HSE06 predicts that S5SeZr3 [R3, no. 146] has a calculated band gap of 1.56 eV.